First-principles data

crystal  symmetry  case  functional  remark  result
antiperovskite Fe3RhN  -  -  MACE-MPA-0 (machine-learned potential)  -  V/N 11.5 A^3/atom
TiWSe2  P-3m1  -  PET-OMat-S (machine-learned potential)  -  K_0 145 GPa
B1 lithium chloride  -  +1% biaxial strain in the (001) plane  WC  doubtful  reciprocal of the direction-averaged inverse hole effective mass 1.111 mₑ
ordered GaSe0.25S0.75  -  atomically thin sheet, -0.8% uniaxial strain in its plane, at right angles to a shortest lattice vector  r²SCAN  doubtful  reciprocal of the direction-averaged inverse hole effective mass 3.896 mₑ
K2InGaCl6  Fm-3m  on the lattice of K2AuGaCl6  PBE+D4  doubtful  DOS near E_F (about ±0.2 eV) 0.046 states/eV per atom
W4Cr  R-3m, rhombohedral  -2% biaxial strain in the (11-20) plane  GGA-PBE  -  a-axis length 4.381 Å; c lattice constant 13.27 Å; mass density 17.47 g/cc; nearest-neighbor distance averaged over all atoms 2.640 Å; smallest first-neighbour distance of chromium 2.638 Å; longest Cr bond length in the first coordination shell 2.721 Å
Pb3ZrTi2O9  Pmm2, orthorhombic  -  r²SCAN  -  V/N 13.6 A^3/atom
NbGe2  I4/mmm  started as Immm  GGA-PBEsol  doubtful: it includes the strain energy of another functional's geometry  relative energy E_rel (reference: Fddd structure) 32.53 meV/atom
Ta4CN3  Cmmm, orthorhombic  -  GGA-PBEsol  -  DOS near E_F (about ±0.2 eV) 0.343 states/eV per atom
hcp La  P63/mmc  -  AM05  without LO-TO splitting  highest Γ-point phonon frequency 81 1/cm
ordered Ga0.25Al0.75N  P-43m, cubic  -  GGA-PBEsol  without LO-TO splitting  highest Γ-point phonon frequency 703 1/cm
ordered CoNiSi0.5Ge0.5  P-6m2, hexagonal  at 4 GPa  GGA-PBE  -  V/N 11.1 A^3/atom
BaSr2O3  P-3m1  -  GGA-PBEsol  -  a-axis length 3.707 Å; c lattice constant 9.131 Å; mass density 5.511 g/cc; nearest-neighbor distance averaged over all atoms 2.609 Å; smallest first-neighbour distance of barium 2.699 Å; longest Ba bond length in the first coordination shell 2.699 Å
SnPbO2  Cmc21, orthorhombic  at 1 GPa  rev-vdW-DF2  -  reciprocal of the direction-averaged inverse hole effective mass 1.491 mₑ
GaVC2  Cm, monoclinic  +4.5% biaxial strain in the (001) plane  r²SCAN  doubtful: the gap is so narrow that the bands may be inverted  reciprocal of the direction-averaged inverse hole effective mass 1.288 mₑ
Mg2Tb3Nd5Ni2  F-43m, cubic  -  GGA-PBE  -  a-axis length 13.88 Å